First-principles data

1. rhombohedral gold indium selenide AuInSe2 (space group No. 160), nanosheet, number of layers: 1: PBE+D3(BJ) cleavage energy 0.37 J/m^2